First-principles data

At the DFT (r2SCAN) level, Sn3IrLa2 in Cm shows a Fermi-level density of states of 0.71 per eV per atom.